Task: estimate the PBEsol on r2SCAN geometries result for the recoil ejection of Cl from the surface of monoclinic HfO2(-111) with a hydroxylated surface of 2.3 μ1-OH and 2.3 bridging OH per nm², onto which 0.8 HCl per nm² were added (chlorine at the very top of the slab, attached through 1 Cl–Hf bond, recoiling perpendicularly outward, 0 K, 1.31 nm² cell) (remark: not checked against measurements).
Answer: frozen-atom removal energy (to take neutral Cl far away with every atom frozen) 5.61 eV